According to ωB97M-V/SMD//B3LYP-D4, the cleavage of the Si–O bond by H3PO4 in water for the Si(OSiH3)(OH)2-OSiH3 cluster model of SiO2 (no further explicit waters, etchant at 1 mol/L, associative path) (remark: this method missed its lab check) has a ΔG(separated reactants → reactant complex) at 25 °C of 16.6 kJ mol⁻¹, a ΔG at 25 °C from the separated reactants to the first transition state (Si–O bond formation with hydrogen transfer) of 78.5 kJ mol⁻¹, a ΔG(INT) vs. separated reactants (adduct, 25 °C) of 61.4 kJ mol⁻¹ and a relative Gibbs energy of the post-reaction complex (25 °C, separated reactants as zero) of 26.3 kJ mol⁻¹.

According to ωB97M-V/SMD//B3LYP-D4, the aqueous cleavage of the Si-O bond of Si(OH)F2-OSi(OH)3 (a cluster model of SiO2) by HF with H3PO4 (3 further explicit waters, etchant at 1 mol/L, its parts already together, associative path) (remark: this method missed its lab check) has a ΔG(separated reactants → reactant complex) at 25 °C of 14.8 kJ mol⁻¹, a ΔG at 25 °C from the separated reactants to the first transition state (Si–F bond formation with hydrogen transfer) of 35.0 kJ mol⁻¹, a free energy of intermediate 1 (adduct) at 25 °C with respect to the separated reactants of 2.3 kJ mol⁻¹, a ΔG(separated reactants → adduct Int2) at 25 °C of 37.3 kJ mol⁻¹, a free energy at 25 °C of the third activated complex (cleavage of the Si-O bond) with the separated reactants taken as zero of 37.4 kJ mol⁻¹ and a relative Gibbs energy of the post-reaction complex (25 °C, separated reactants as zero) of 30.7 kJ mol⁻¹.

According to ωB97M-V/SMD//B3LYP-D4, the aqueous cleavage of the Sn-O bond of SnF3-OSi(OH)3 (a cluster model of a silicate of Sn) by acid hydrolysis with H3O⁺ (3 further explicit waters, etchant at 1 mol/L, hydrolysis) (remark: this method missed its lab check; includes the metal's uptake of water; the metal may hold too few waters; forms with a further bridge, which can be much lower, were left out) has a ΔG(separated reactants → reactant complex) at 25 °C of -85.7 kJ mol⁻¹, a Gibbs free energy of activation for Sn–O bond cleavage at 25 °C relative to the separated reactants of -39.0 kJ mol⁻¹ and a relative Gibbs energy of the post-reaction complex (25 °C, separated reactants as zero) of -81.0 kJ mol⁻¹.

At the ωB97M-V/C-PCM//B3LYP-D4 level, the aqueous cleavage of the Si-N bond of Si(OH)3-NH2 (a cluster model of silicon nitride) by water (helped by H2SO4) (3 further explicit waters, etchant at 1 mol/L, its parts already together, associative path) (remark: this method missed its lab check) shows a ΔG(separated reactants → reactant complex) at 25 °C of -36.1 kJ mol⁻¹.

At the ωB97M-V/C-PCM//B3LYP-D4 level, the SiON wet-etch step in which HF cleaves the Si-N bond of the model cluster Si(OSiH3)2(OH)-NHSiH3 in water (3 further explicit waters, etchant at 1 mol/L, associative path) (remark: this method missed its lab check) shows a ΔG(separated reactants → reactant complex) at 25 °C of 21.7 kJ mol⁻¹.

According to r2SCAN-D4/SMD//B3LYP-D4, combined attack by H3PO4(aq) and H3O⁺(aq) on the SiON model cluster Si(NH2)(OH)2-OSiH3 with rupture of the Si–O bond (3 further explicit waters, etchant at 1 mol/L, its parts already together, associative path) (remark: this method missed its lab check) has a ΔG(separated reactants → reactant complex) at 25 °C of -18.7 kJ mol⁻¹, a G_rel of the 1st TS (forming Si–O bond, 25 °C, zero at separated reactants) of 15.5 kJ mol⁻¹, a free energy of intermediate 1 (adduct) at 25 °C with respect to the separated reactants of -5.1 kJ mol⁻¹, a Gibbs energy of the Si–O bond-forming transition state (TS2) at 25 °C measured from the reactants at infinite separation of 34.8 kJ mol⁻¹, a ΔG(separated reactants → adduct Int2) at 25 °C of -4.4 kJ mol⁻¹ and a ΔG‡ for H transfer via TS3 measured from the separated reactants at 25 °C of -4.3 kJ mol⁻¹.

According to LC-ωPBE-D3(BJ)/SMD//B3LYP-D4, Si–N bond cleavage in Si(NH2)F2-N(SiH3)2 (a silicon nitride cluster model) by OH⁻ with N(CH3)4⁺ in aqueous solution (3 further explicit waters, etchant at 1 mol/L, its parts already together, associative path) (remark: this method missed its lab check) has a ΔG(separated reactants → reactant complex) at 25 °C of 27.1 kJ mol⁻¹, a ΔG at 25 °C from the separated reactants to the first transition state (Si–O bond formation with hydrogen transfer) of 43.9 kJ mol⁻¹, a free energy of intermediate 1 (adduct) at 25 °C with respect to the separated reactants of -52.5 kJ mol⁻¹, a G(TS2) − G(separated reactants) at 25 °C (TS2: Si–O formation + 2 H transfers) of 12.7 kJ mol⁻¹, a ΔG(separated reactants → adduct Int2) at 25 °C of -54.3 kJ mol⁻¹ and a free energy of adduct intermediate IM3 with respect to the isolated reactants at 25 °C of -4.4 kJ mol⁻¹.

At the ωB97M-V/SMD//B3LYP-D4 level, Ge-H scission in the SiGe cluster model Ge(SiH3)3-H by H2O, assisted by H3PO4, in water (3 further explicit waters, etchant at 1 mol/L, direct path with no adduct) (remark: this method missed its lab check) shows a ΔG(separated reactants → reactant complex) at 25 °C of 33.1 kJ mol⁻¹, a Gibbs energy of the activated complex minus that of the isolated reactants at 25 °C (Ge–O formation and Ge–H rupture with transfer of hydrogen) of 150.2 kJ mol⁻¹ and a relative Gibbs energy of the post-reaction complex (25 °C, separated reactants as zero) of 41.9 kJ mol⁻¹.

According to ωB97M-V/C-PCM//B3LYP-D4, the Al(OH)2(H2O)-AsH2 + H2O2 reaction in water (Al–As bond oxidation, cluster model of AlAs) (3 further explicit waters, etchant at 1 mol/L, multistep oxidation) (remark: this method missed its lab check; includes the metal's uptake of water; the metal may hold too few waters) has a ΔG(separated reactants → reactant complex) at 25 °C of -17.0 kJ mol⁻¹, a G_rel of the 1st TS (forming Al–O bond, 25 °C, zero at separated reactants) of 5.6 kJ mol⁻¹, a ΔG of the first intermediate (bond unbroken, new non-aqua ligand on the metal) vs. separated reactants at 25 °C of -3.1 kJ mol⁻¹, a Gibbs free energy change from the isolated reactants to the second transition state (involving 2 H transfers) at 25 °C of 21.0 kJ mol⁻¹, a second-intermediate free energy referenced to the free reactants (bond not yet broken, entering group other than water bonded to the metal, 25 °C) of -15.2 kJ mol⁻¹ and a free-energy level of the third transition state relative to the separated reactants, As-O bond making with Al-As and O-O scission and H transfer, 25 °C of 44.9 kJ mol⁻¹.

According to ωB97M-V/SMD//B3LYP-D4, the cleavage of the Ti–O bond by H2O2 (O–O bond retained) in water for the Ti(OH)3-OTi(OH)3 cluster model of TiO2 (3 further explicit waters, etchant at 1 mol/L, a path on which the metal first binds the new group) (remark: this method missed its lab check; includes the metal's uptake of water; the metal may hold too few waters; forms with a further bridge, which can be much lower, were left out) has a ΔG(separated reactants → reactant complex) at 25 °C of 2.0 kJ mol⁻¹, a G_rel of the 1st TS (forming Ti–O bond, 25 °C, zero at separated reactants) of 3.8 kJ mol⁻¹, a ΔG of the first intermediate (bond unbroken, new non-aqua ligand on the metal) vs. separated reactants at 25 °C of -0.4 kJ mol⁻¹, a relative free energy of the second transition structure (H transfer) at 25 °C, with the sum of the isolated reactants set to zero of 6.5 kJ mol⁻¹, a second-intermediate free energy referenced to the free reactants (bond not yet broken, entering group other than water bonded to the metal, 25 °C) of -17.7 kJ mol⁻¹ and a ΔG‡ for H transfer via TS3 measured from the separated reactants at 25 °C of -17.2 kJ mol⁻¹.

According to LC-ωPBE-D3(BJ)/SMD//B3LYP-D4, the aqueous cleavage of the Si-Si bond of SiF3-SiH2CH3 (a cluster model of carbon-doped silicon) by HF (3 further explicit waters, etchant at 1 mol/L, associative path) (remark: this method missed its lab check) has a ΔG(separated reactants → reactant complex) at 25 °C of 29.0 kJ mol⁻¹, a ΔG at 25 °C from the separated reactants to the first transition state (Si–F bond formation with hydrogen transfer) of 27.8 kJ mol⁻¹, a ΔG(INT) vs. separated reactants (adduct, 25 °C) of 18.0 kJ mol⁻¹, a G_rel of TS2 (Si–Si scission + 2 H transfers, 25 °C, zero at isolated reactants) of 129.4 kJ mol⁻¹ and a relative Gibbs energy of the post-reaction complex (25 °C, separated reactants as zero) of -96.7 kJ mol⁻¹.

At the DLPNO-CCSD(T)/CBS//B3LYP-D4 plus ωB97M-V/SMD solvation level, the aqueous-phase reaction of F⁻ with Si(SiH3)F2-SiH3 (Si cluster model) that breaks the Si-Si bond (2 further explicit waters, etchant at 1 mol/L, associative path) (remark: this method missed its lab check) shows a ΔG(separated reactants → reactant complex) at 25 °C of 25.4 kJ mol⁻¹, a G_rel of the 1st TS (forming Si–F bond, 25 °C, zero at separated reactants) of 27.9 kJ mol⁻¹, a free energy of intermediate 1 (adduct) at 25 °C with respect to the separated reactants of -22.9 kJ mol⁻¹, a Gibbs energy of the second transition state relative to the separated reactants (Si-O forms and Si-Si breaks, 25 °C) of 38.2 kJ/mol, a relative Gibbs energy ΔG of INT2 (bond cleaved, incoming group bound to the central atom, 25 °C, separated reactants as zero) of 36.3 kJ mol⁻¹ and a ΔG(TS3, 2 H transfers) vs. separated reactants at 25 °C of 39.7 kJ mol⁻¹.

According to LC-ωPBE-D3(BJ)/SMD//B3LYP-D4, the aqueous reaction of HF with SiF3–NHSiF3 (a molecular model of silicon nitride) to cleave the Si–N linkage (3 further explicit waters, etchant at 1 mol/L, associative path) (remark: this method missed its lab check) has a ΔG(separated reactants → reactant complex) at 25 °C of 23.4 kJ mol⁻¹, a Gibbs free energy of the first transition state (Si-F bond formation and 2 H transfers) relative to the separated reactants at 25 °C of 27.7 kJ mol⁻¹, a free energy of intermediate 1 (adduct) at 25 °C with respect to the separated reactants of -23.4 kJ mol⁻¹, a Gibbs energy of the Si–O bond-forming transition state (TS2) at 25 °C measured from the reactants at infinite separation of 10.9 kJ mol⁻¹, a ΔG(separated reactants → adduct Int2) at 25 °C of 6.7 kJ mol⁻¹ and a free energy of adduct intermediate IM3 with respect to the isolated reactants at 25 °C of -38.6 kJ mol⁻¹.

At the ωB97M-V/SMD//B3LYP-D4 level, aqueous-phase scission of the tantalum–oxygen bond in TaO(OH)2-OTaO(OH)2 (a molecular model for Ta2O5) by the HF2⁻ ion (2 further explicit waters, etchant at 1 mol/L, a path on which the metal first binds the new group) (remark: this method missed its lab check; includes the metal's uptake of water; the metal may hold too few waters; forms with a further bridge, which can be much lower, were left out) shows a ΔG(separated reactants → reactant complex) at 25 °C of -41.6 kJ mol⁻¹, a ΔG of the first intermediate (bond unbroken, new non-aqua ligand on the metal) vs. separated reactants at 25 °C of -101.4 kJ mol⁻¹, a Gibbs energy of the Ta–F bond-forming transition state (TS2) at 25 °C measured from the reactants at infinite separation of -91.2 kJ mol⁻¹, a second-intermediate free energy referenced to the free reactants (bond not yet broken, entering group other than water bonded to the metal, 25 °C) of -154.6 kJ mol⁻¹, a free energy at 25 °C of the third activated complex (cleavage of the Ta-O bond) with the separated reactants taken as zero of -84.7 kJ mol⁻¹ and a relative Gibbs energy of the post-reaction complex (25 °C, separated reactants as zero) of -106.4 kJ mol⁻¹.

According to ωB97M-V/C-PCM//B3LYP-D4, neutral Al–N bond hydrolysis in Al(NH2)2(NH3)–NHAl(NH2)2(NH3) (AlN cluster model) in water (3 further explicit waters, in pure water, hydrolysis) (remark: this method missed its lab check; includes the metal's uptake of water; the metal may hold too few waters; forms with a further bridge, which can be much lower, were left out) has a ΔG(separated reactants → reactant complex) at 25 °C of -169.5 kJ mol⁻¹, a Gibbs free energy of activation for Al–N bond cleavage at 25 °C relative to the separated reactants of -138.0 kJ mol⁻¹ and a relative Gibbs energy of the post-reaction complex (25 °C, separated reactants as zero) of -192.9 kJ mol⁻¹.

According to ωB97M-V/C-PCM//B3LYP-D4, the oxidation of the Ge–H bond in the SiGe cluster model Ge(SiH3)3–H by ClO⁻ in water (3 further explicit waters, etchant at 1 mol/L, one-step oxidation) (remark: this method missed its lab check) has a ΔG(separated reactants → reactant complex) at 25 °C of 37.5 kJ mol⁻¹, a Gibbs energy of the transition state relative to the separated reactants (Ge-O forms, H-O forms, Ge-H breaks and O-Cl breaks, 25 °C) of 118.8 kJ/mol and a relative Gibbs energy of the post-reaction complex (25 °C, separated reactants as zero) of -304.4 kJ mol⁻¹.

At the PBE0-D3(BJ)/SMD//B3LYP-D4 level, aqueous HF2⁻ attack on the Si-H bond of Si(SiH3)F2-H, a cluster model of silicon, in the presence of NH4⁺ (3 further explicit waters, etchant at 1 mol/L, its parts already together, associative path) (remark: this method missed its lab check) shows a ΔG(separated reactants → reactant complex) at 25 °C of 28.4 kJ mol⁻¹, a free energy of intermediate 1 (adduct) at 25 °C with respect to the separated reactants of -3.4 kJ mol⁻¹, a ΔG(separated reactants → TS2) for Si–F bond formation with transfer of H at 25 °C of 36.6 kJ mol⁻¹, a ΔG(separated reactants → adduct Int2) at 25 °C of 34.0 kJ mol⁻¹, a Gibbs energy of the third transition state relative to the separated reactants, Si-H breaks and H transfer, 25 °C of 34.5 kJ mol⁻¹ and a relative Gibbs energy of the post-reaction complex (25 °C, separated reactants as zero) of -102.6 kJ mol⁻¹.

According to PBE0-D3(BJ)/SMD//B3LYP-D4, the cleavage of the Al–Sb bond by HBr in water for the AlCl2(H2O)-SbH2 cluster model of AlSb (3 further explicit waters, etchant at 1 mol/L, its parts already together, direct path with no adduct) (remark: this method missed its lab check; includes the metal's uptake of water; the metal may hold too few waters) has a ΔG(separated reactants → reactant complex) at 25 °C of 5.5 kJ mol⁻¹, a free energy of activation for step 1 (hydrogen transfer) relative to the separate reactants at 25 °C of 35.1 kJ mol⁻¹, a ΔG(intermediate) vs. separated reactants (bond intact, no new ligand on the metal except H2O, 25 °C) of -43.5 kJ mol⁻¹, a Gibbs energy of the second transition state relative to the separated reactants, Al–Br forms and Al–Sb breaks, 25 °C of 5.2 kJ mol⁻¹ and a relative Gibbs energy of the post-reaction complex (25 °C, separated reactants as zero) of -58.0 kJ mol⁻¹.

According to PBE0-D3(BJ)/SMD//B3LYP-D4, aqueous Si-O scission with the H3PO4/H3O⁺ pair as the etchant (Si(OSiH3)3-OSiH3 cluster for SiO2) (3 further explicit waters, etchant at 1 mol/L, its parts already together, associative path) (remark: this method missed its lab check) has a ΔG(separated reactants → reactant complex) at 25 °C of 34.9 kJ mol⁻¹, a Gibbs free energy of the first transition state (Si-O bond formation and 2 H transfers) relative to the separated reactants at 25 °C of 74.9 kJ mol⁻¹, a ΔG(INT) vs. separated reactants (adduct, 25 °C) of 70.1 kJ mol⁻¹, a ΔG of TS2 vs. separated reactants (Si–O cleavage, 25 °C) of 83.1 kJ mol⁻¹ and a relative Gibbs energy of the post-reaction complex (25 °C, separated reactants as zero) of 30.3 kJ mol⁻¹.

At the PBE0-D3(BJ)/SMD//B3LYP-D4 level, the aqueous cleavage of the Si-H bond of SiH2(NH2)-H (a cluster model of hydrogen-rich nitride or polysilazane) by F⁻ (3 further explicit waters, etchant at 1 mol/L, associative path) (remark: this method missed its lab check) shows a ΔG(separated reactants → reactant complex) at 25 °C of 26.4 kJ mol⁻¹, a G_rel of the 1st TS (forming Si–F bond, 25 °C, zero at separated reactants) of 46.2 kJ mol⁻¹, a free energy of intermediate 1 (adduct) at 25 °C with respect to the separated reactants of 37.7 kJ mol⁻¹, a relative free energy of the second transition structure (H transfer) at 25 °C, with the sum of the isolated reactants set to zero of 44.0 kJ mol⁻¹, a ΔG(separated reactants → adduct Int2) at 25 °C of 26.0 kJ mol⁻¹ and a Gibbs energy of the third activated complex (Si-O bond forming) minus the summed Gibbs energies of the individual reactants at 25 °C of 65.1 kJ mol⁻¹.

At the LC-ωPBE-D3(BJ)/SMD//B3LYP-D4 level, the aqueous cleavage of the Ge-Ge bond of GeH2(OH)-GeH3 (a cluster model of germanium) by F⁻ with NH4⁺ (3 further explicit waters, etchant at 1 mol/L, its parts already together, associative path) (remark: this method missed its lab check) shows a ΔG(separated reactants → reactant complex) at 25 °C of 24.4 kJ mol⁻¹, a free energy of intermediate 1 (adduct) at 25 °C with respect to the separated reactants of 35.3 kJ mol⁻¹, a free energy of the second transition state (Ge–Ge bond breaking) with respect to the isolated reactants at 25 °C of 136.7 kJ mol⁻¹, a relative Gibbs energy ΔG of INT2 (bond cleaved, incoming group bound to the central atom, 25 °C, separated reactants as zero) of 131.2 kJ mol⁻¹, a ΔG‡ for H transfer via TS3 measured from the separated reactants at 25 °C of 135.1 kJ mol⁻¹ and a relative Gibbs energy of the post-reaction complex (25 °C, separated reactants as zero) of 37.5 kJ mol⁻¹.

At the r2SCAN-D4/SMD//B3LYP-D4 level, the aqueous oxidation of the Si-Si bond of SiH2(NH2)-SiH3 (a cluster model of silicon-rich nitride) by HO2⁻ (3 further explicit waters, etchant at 1 mol/L, multistep oxidation) (remark: this method missed its lab check) shows a ΔG(separated reactants → reactant complex) at 25 °C of 13.2 kJ mol⁻¹, a G_rel of the 1st TS (forming Si–O bond, 25 °C, zero at separated reactants) of 27.6 kJ mol⁻¹, a free energy of INT1 (bond still intact) relative to isolated reactants at 25 °C of 16.9 kJ mol⁻¹, a ΔG of TS2 relative to the separated reactants (Si–O formation and Si–O cleavage, 25 °C) of 39.1 kJ mol⁻¹, a ΔG(separated reactants → adduct Int2) at 25 °C of 0.6 kJ mol⁻¹ and a Gibbs energy of the third transition state relative to the separated reactants (Si-O forms, Si-Si breaks and O-O breaks, 25 °C) of -3.0 kJ/mol.

According to PBE0-D3(BJ)/SMD//B3LYP-D4, the aqueous reaction of HF with Si(NH2)3–NH2 (a molecular model of silicon nitride) to cleave the Si–N linkage (6 further explicit waters, etchant at 1 mol/L, associative path) (remark: this method missed its lab check) has a ΔG(separated reactants → reactant complex) at 25 °C of -16.9 kJ mol⁻¹, a G_rel of the 1st TS (forming Si–F bond, 25 °C, zero at separated reactants) of 11.4 kJ mol⁻¹, a ΔG(INT) vs. separated reactants (adduct, 25 °C) of -47.1 kJ mol⁻¹, a ΔG of TS2 vs. separated reactants (Si–N cleavage, 25 °C) of -22.3 kJ mol⁻¹ and a relative Gibbs energy of the post-reaction complex (25 °C, separated reactants as zero) of -95.0 kJ mol⁻¹.

At the ωB97M-V/C-PCM//B3LYP-D4 level, the aqueous cleavage of the Si-As bond of SiH2(OH)-AsH2 (a cluster model of arsenic-doped silicon) by HF2⁻ with NH4⁺ (3 further explicit waters, etchant at 1 mol/L, its parts already together, associative path) (remark: this method missed its lab check) shows a ΔG(separated reactants → reactant complex) at 25 °C of 29.3 kJ mol⁻¹, a ΔG at 25 °C from the separated reactants to the first transition state (Si–F bond formation with hydrogen transfer) of 49.1 kJ mol⁻¹, a ΔG(INT) vs. separated reactants (adduct, 25 °C) of 36.5 kJ mol⁻¹ and a relative Gibbs energy of the post-reaction complex (25 °C, separated reactants as zero) of -70.6 kJ mol⁻¹.